Computed values

Task: estimate the r2SCAN result for a neutral gallium monovacancy (VGa) (8-fold site) in BaGa3Al4 in P4/mmm (32-atom simulation cell).
Answer: average displacement of first-nearest-neighbor atoms away from the defect site -0.180 Å and maximum atomic displacement in the host lattice 0.189 Å

Task: estimate the r2SCAN result for Ti6MnIn2 in P-62m.
Answer: lattice parameter a 7.674 Å and lattice constant c 3.128 Å

Task: estimate the HSE06 result for a neutral aluminum monovacancy (VAl) in Nb2NiAl3 in P63/mmc (36-atom simulation cell).
Answer: near-Fermi-level density of states (DOS, window half-width ≈ 0.4 eV) 0.412 states/eV per atom

Q: What does HSE06 give for a thin film exposing the (101) face of Zr3Fe2Au (≈9-Å-thick layer with the outermost Fe substituted by Co, indices in the ordered crystal's lattice basis)?
A: The near-Fermi-level density of states (DOS, window half-width ≈ 0.2 eV) is 0.540 states/eV per atom, the spin polarization near the Fermi level is 9.76 % and the highest spin moment of any atom is 2.522 μ_B.